DFT results

crystal	functional	remark	distance to the nearest Ir atom (at the step's foot) [Å]	Bader charge (at the step's foot) [e]	magnitude of its Hirshfeld spin moment (at the step's foot) [μB]
Ir/Ir(111), single adatom at a B-type step with alternating Ir and Sb edge atoms	r²SCAN+rVV10	the adatom is metastable, as it's lower once it enters or rearranges the surface; the added element's arrangement is assumed	2.51	-0.16	0.14